DFT results

crystal, space group, method, N(E) within ~0.2 eV of EF [states/eV per atom]
Ga₅IrZr, "P4/mmm, #123", DFT-LDA, 0.385